Calculated properties

monoclinic Ga₅N₂AsSb₂ (space group Cm, #8); HSE06 hybrid DFT; density of electronic states g(E) within roughly 0.2 eV on either side of the Fermi level 0.077 states/eV per atom